DFT results

crystal & symmetry & case & theory & remark & result \\
\hline
an O vacancy in amorphous In-Ga-Zn oxide (In:Ga:Zn = 2:3:1) & - & 174-atom sample no. 1, Fermi level at the conduction band minimum, against ½O2 & HSE06 (relaxed in HSE06) & a learned potential made the glass; not checked against measurements & formation energy at the most stable site (charge +2) 2.12 eV; formation energy at the most stable site (charge 0) 2.49 eV \\
individual Mo atom on an uncovered MgO(100) substrate & - & - & r2SCAN+rVV10 & this method missed its lab check on barriers & hopping diffusion barrier in the easiest direction 0.150 eV \\
amorphous InGaZnO4 & - & O atom (bonded to 1 In, 1 Ga and 2 Zn; 2.68 Å from the defect) at interstitial H (charge -1; as H on metal; nearest metals Ga at 1.7 Å, Zn at 1.7 Å, Zn at 2.8 Å, Ga at 3.1 Å and Zn at 3.2 Å) & LAK on r2SCAN geometries & such values missed their lab check; a learned potential made the glass; usually not the lowest form at this charge & quadrupole coupling C_Q of ¹⁷O -1.86 MHz \\
Si & - & aluminum–boron defect pair (Al$_{Si}$–B$_{Si}$), charge -1, spin 1/2, about C3v symmetry, nucleus: Si with 4 Si at 2.36 to 2.37 Å, 5.75 Å from the atom with the most spin, mean of 3 alike & HSE06 & probably depends on the cell's size; the isotropic part lacks core polarization & principal ²⁹Si hyperfine value (smallest in size) -1.37 MHz; principal ²⁹Si hyperfine value (middle in size) -1.71 MHz; principal ²⁹Si hyperfine value (largest in size) -6.37 MHz \\
clean β2(2×4) reconstruction of GaAs(001) & - & reaction GaCl3(g) → GaCl2* + Cl* (dissociative adsorption; GaCl2 goes to the Ga atom and Cl to the As atom) at a threefold atom at the trench's edge and the dimer atom that it bears (bare Ga and bare As), 2.55 nm² surface cell & transition-state theory on rev-vdW-DF2//r2SCAN+rVV10 & r2SCAN+rVV10 missed its lab check on barriers; one fragment hasn't reached its own site & log10 of the rate of crossing the barrier in s⁻¹ (from the gas at 1 Torr, per free site, 400 °C) 0.6; log10 of the rate of crossing the barrier in s⁻¹ (from the gas at 1 Torr, per free site, 550 °C) 0.8; log10 of the rate of crossing the barrier in s⁻¹ (from the gas at 1 Torr, per free site, 700 °C) 1.0; log10 of the rate constant of crossing the barrier in s⁻¹ (from the adsorbed state, 400 °C) 2.2; log10 of the rate constant of crossing the barrier in s⁻¹ (from the adsorbed state, 550 °C) 4.2; log10 of the rate constant of crossing the barrier in s⁻¹ (from the adsorbed state, 700 °C) 5.6 \\
α-cristobalite SiO$_2$(101) with 4.9 Q³ silanols/nm² & - & Si atom (in a molecule with no bond to the surface; bonded to H and 3 N) of intact adsorbed SiH(NMe2)3, adsorption density 0.61 nm⁻² & r2SCAN ΔSCF on r2SCAN+rVV10 geometries & its lab check passed, but had no case like this & core-level Si 2p3/2 binding energy (from the vacuum level of the adsorbate-free surface, calibrated to one measured line) 106.23 eV; core-level Si 2p3/2 binding-energy shift (relative to the substrate's own line) -2.42 eV; initial-state part of the Si 2p3/2 shift (relative to the substrate's own line) -1.95 eV; final-state (screening) part of the Si 2p3/2 shift (relative to the substrate's own line) -0.47 eV \\
gas-phase dissociative ionization e⁻ + SiCl3(acac) → SiCl3 + acac⁺ (rearranged) + 2 e⁻ & - & acac: acetylacetonato & B2GP-PLYP-D3(BJ)//ωB97X-D3(BJ) & not checked against measurements & thermochemical threshold energy at 0 K 12.53 eV \\
Si$_2$Ti & Fddd & substrate-free layer, 1.07 nm thick, parallel to the (001) plane, slab of 5 atomic planes, indexed with a shortest and c longest & PBEsol on rescaled r2SCAN geometries & this method missed its lab check on elements' work functions & work function 3.73 eV \\
a-In-Ga-O (cation ratio In:Ga = 3:1) & - & mean spectrum of 8 random O atoms, pristine, quenched model 2, 1 eV broadening, energies calibrated against the measured ZnO peak & LAK with a full core hole on r2SCAN geometries & such values missed their lab check; a learned potential made the glass & onset of the O K-edge absorption (where the cross-section reaches 0.25 Mb) 531.62 eV; centroid of the O K-edge absorption (over 528 to 548 eV) 538.18 eV; peak energy of the O K-edge absorption (the only peak) 533.4 eV \\
gas-phase dissociative electron attachment e⁻ + AlCl2(NEt2) → AlCl2⁻ + NEt2 & - & - & B2GP-PLYP-D3(BJ)//ωB97X-D3(BJ) & not checked against measurements & thermochemical threshold energy at 0 K 1.74 eV \\
interstitial H atom in the vicinity of the a-Al$_2$O$_3$/a-SiO$_2$ interface & - & z = 2.1 Å into a-Al$_2$O$_3$ (z = 0 at interface 1), nearest bonded atoms 1 O at q = +1 and 2 Al at q = -1 & HSE06 & one site in one model; its depth differs with its charge; this method missed its lab check & transition level above valence band of amorphous Al2O3 (+1/-1) 3.43 eV; transition level below conduction band of amorphous Al2O3 (+1/-1) 2.01 eV; transition level above valence band of amorphous SiO2 (+1/-1) 3.95 eV; transition level below conduction band of amorphous SiO2 (+1/-1) 3.53 eV \\
the first transition state in the aqueous cleavage of the Si-N bond of Si(NHSiH3)(OH)2-NHSiH3 (a cluster model of silicon nitride) by water (helped by H3PO4) & - & 3 further explicit waters, etchant at 1 mol/L, associative path; at this point: Si-O forms & ωB97M-V/SMD//B3LYP-D4 & - & Si-N Wiberg bond order (bond to the leaving group) 0.51; intrinsic atomic orbital charge on the central Si 1.81 e; intrinsic atomic orbital charge on the leaving N -0.95 e; Si-O Wiberg bond order (forming bond) 0.21 \\
theta-Al2O3 & C2/m & vacancy of Al, charge 0, spin 3/2, on the Al site with 4 O at a mean 1.77 Å, about C2 symmetry, nucleus: Al with 6 O at 1.85 to 2.02 Å, 1.9 Å from the atom with the most spin, mean of 4 alike & HSE06 & the ground state is unsure; the isotropic part lacks core polarization & isotropic ²⁷Al hyperfine coupling a -8.03 MHz; axial ²⁷Al hyperfine coupling b (A∥ = a + 2b) 0.41 MHz \\
P-doped 2H-MoSe$_2$ (P63/mmc) with 2.08% of Se sites substituted (6.7×10²⁰ cm⁻³) & - & bulk layered material, ordered neutral dopants, lattice constants fixed at pristine r2SCAN+rVV10 values, SOC neglected & r2SCAN on r2SCAN+rVV10 geometries & not checked against measurements & Fermi level below the valence band edge (undoped host with as many holes in rigid bands) 0.287 eV; density of states at the Fermi level (undoped host with as many holes in rigid bands) 3.8e+21 per eV per cm³ \\
Al$_3$Ni$_2$ & P-3m1 & aluminum vacancy (V$_{Al}$), Al sublattice, 2d sites & r²SCAN & - & relaxation volume (180-site supercell) -3.4 Å³; distance from the vacant site to the nearest Ni atom 2.40 Å \\
initially bare Al(100), after adsorbing 3.1 Cl per nm² & - & reaction Cl(g) → Cl(surface), 1.27 nm² cell & r2SCAN+rVV10 & this method missed its lab check; a rebuilt layer, which a real surface needn't reach & mean reaction energy (from zero up to this coverage) -3.67 eV \\
polar orthorhombic O$_2$Zr & - & interstitial manganese (Mn$_{i}$) & r²SCAN & - & distance from the Mn atom to its nearest neighbour, O (charge +4) 1.84 Å; distance from the Mn atom to its nearest neighbour, O (charge +1) 1.91 Å; distance from the Mn atom to its nearest neighbour, O (charge -1) 1.97 Å; distance from the Mn atom to its nearest neighbour, O (charge -2) 1.94 Å; distance from the Mn atom to its nearest neighbour, O (charge -3) 1.93 Å \\
gaseous SiI(OMe) & - & name: iodo(methoxo)silicon & ωB97X-D3(BJ) & - & Hirshfeld charge on the Si atom 0.28 e; Hirshfeld charge on the I atom -0.16 e; Hirshfeld charge on the methoxo ligand -0.12 e \\
ordered Hf$_{0.5}$Zr$_{0.5}$O$_2$ & Pc & substitutional titanium impurity at the hafnium site (Ti$_{Hf}$), polar orthorhombic phase, Hf and Zr in alternate (001) planes, charge +2, spin 1, about C1 symmetry, nucleus: Zr with 7 O at 2.10 to 2.23 Å, 2.19 Å from the atom with the most spin & r2SCAN on HSE06 geometries & hardly checked against measurements for such a metal; a lower, rearranged state exists; the isotropic part lacks core polarization; in a test radical the isotropic part was over 25% off the all-electron value & axial ⁹¹Zr hyperfine coupling b (A∥ = a + 2b) 0.27 MHz \\
aqueous half-reaction [Ni(OH)(H2O)5]²⁺ + e⁻ ⇌ [Ni(OH)(H2O)5]⁺ & - & - & LC-ωPBE-D3(BJ)/SMD//B3LYP-D4 with no outer waters and a literature proton hydration energy & the same calculation in ωB97M-V/SMD missed its lab check; the method's mean absolute error on like measurements is 0.44 V; a ligand is largely a radical, so the oxidation state is only formal & standard reduction potential vs SHE 2.16 V \\
Al-terminated γ-TiAl(110) with one Al atom replaced by P at a depth of 5.5 Å & - & planes indexed using the cell with four atoms & rev-vdW-DF2 & - & height of P above the clean surface's top atoms -5.57 Å; displacement of P from the lattice site 0.03 Å; distance from P to the nearest Ti 2.75 Å; distance from P to the nearest Al 2.78 Å; Bader charge of P -1.71 e; largest displacement of a host atom 0.10 Å \\
bare Ru(0001) & - & (2,4-dimethylpentadienyl)(ethylcyclopentadienyl)ruthenium adsorbed on a full inhibitor layer of butanal (bound by butanal → C4H7O* + ½ H2; 3.8 per nm²), less one molecule per cell,, 1.57 nm² cell & rev-vdW-DF2//r2SCAN+rVV10 & not checked against measurements & molecular adsorption energy (negative if bound) -0.61 eV \\
a-In-Zn-O (cation ratio In:Zn = 1:5) & - & Zn atom (bonded to 4 O; 2.75 Å from the defect) at interstitial H (charge -1; as H on metal; nearest metals Zn at 1.6 Å, Zn at 1.7 Å, Zn at 2.7 Å, Zn at 2.8 Å and In at 2.8 Å) & LAK on r2SCAN geometries & such values missed their lab check; a learned potential made the glass; usually not the lowest form at this charge & quadrupole coupling C_Q of ⁶⁷Zn 21.4 MHz \\
the reaction cyclo[CH(SiCl2)CHCHCHCH]* → (Cp)* + SiCl2* on Si-terminated NbSi2(10-12) & - & - & RPBE//rev-vdW-DF2 & not checked against measurements & reaction energy (each species adsorbed separately) -0.28 eV \\
gas-phase dissociation Hf(OMe)4(OH2)⁻ → Hf(OMe)3(OH2) + OCH3⁻ & - & - & ωB97M-V//ωB97X-D3(BJ) & not checked against measurements; more diffuse functions might bind the anion more; the ion is at best metastable & dissociation energy at 0 K 3.50 eV \\
dissociation of SiHN(C(CH$_3$)(NCH$_3$))(CH$_3$)* into SiN(C(CH$_3$)(NCH$_3$))(CH$_3$)* and H* on Ni(111) & - & - & optB88-vdW//rev-vdW-DF2 & the same calculation in rev-vdW-DF2 missed its lab check & activation barrier from the adsorbed reactant 0.49 eV \\
pristine W(110) & - & reaction HfCl4 → HfCl3* + Cl* at a full inhibitor layer of CF3COOH (bound by CF3COOH → C2OF3* + O* + ½ H2; 3.4 per nm²), 1.48 nm² supercell & r2SCAN+rVV10 & not checked against measurements; from a constrained structure, not a true saddle & transition-state energy (relative to the separated reactants) -1.26 eV; activation barrier (from the adsorbed state) 0.01 eV; shift of the transition-state energy by the inhibitor (inhibited less uninhibited surface, each at its best site) 1.77 eV \\
β-Si3N4(0001) with 6.0 NH2 and 6.0 NH per nm² & - & etch step (*N)2(*NH)SiF + HF(g) → (*N)2SiF2···*NH2 (HF adding across the Si-N back bond (to *NH); biaxially strained by +2%), 1.56 nm² cell & r2SCAN+rVV10 & - & length of the new Si-F bond in the product 1.71 Å; length of the new N-H bond in the product 1.03 Å \\
In & I4/mmm & body-centred tetragonal structure, in tension along [110], other stresses relaxed & r²SCAN & in r2SCAN the structure is unstable, or nearly so, even before it's strained & transverse strain (along [001], at 1% tensile strain) -0.8 %; transverse strain (along [001], at 1.75% tensile strain) -1.5 %; transverse strain (along [001], at 2.1% tensile strain) -1.9 %; transverse strain (along [001], at 2.5% tensile strain) -2.4 % \\
one Ti adatom on the Se-terminated face of free-standing Janus MoSSe monolayer (2H phase) & - & - & r2SCAN+rVV10 with spin–orbit coupling & such values missed their lab check & transition level above valence band (+2/+1) -0.18 eV; transition level below conduction band (+2/+1) 1.77 eV; transition level relative to the vacuum level (+2/+1) -5.99 eV \\
the aqueous cleavage of the Si-O bond of Si(OSiH3)(CH3)2-OSiH3 (a cluster model of a low-k organosilicate) by water (helped by H3PO4) & - & 3 further explicit waters, etchant at 1 mol/L, direct path with no adduct & B3LYP-D4/C-PCM & this method missed its lab check & Gibbs energy rise at 25 °C (between the two points that set ωB97M-V's barrier) 103.6 kJ/mol \\
the aqueous cleavage of the Si-Si bond of Si(SiH3)F2-SiH3 (a cluster model of silicon) by acid hydrolysis with H3O⁺ & - & 3 further explicit waters, etchant at 1 mol/L, direct path with no adduct & PBE0-D3(BJ)/SMD//B3LYP-D4 & this method missed its lab check; the change with temperature is unreliable; probably too high, as the hydronium must stay beside the bond & log10 of the Eyring rate per bond in s⁻¹ (80 °C, 1 mol/L of etchant) -11.2; log10 of the Eyring rate per bond in s⁻¹ (160 °C, 1 mol/L of etchant) -8.5 \\